When CuCsTeSe3 in P213 is calculated with HSE06, the computed least direct gap is 2.27 eV and the computed band gap with spin-orbit coupling is 2.16 eV.
When WCu6O12 in R-3 is calculated with r²SCAN, the bulk modulus is 80 GPa.
When Al2V2C in R-3m is calculated with r²SCAN, the bulk modulus is 159 GPa.
When KLaSn2Te2O12 in P312 is calculated with r²SCAN, the density is 5.26 g/cm³, the energy above competing phases is 8 meV/atom and the cohesive energy is 4.62 eV/atom.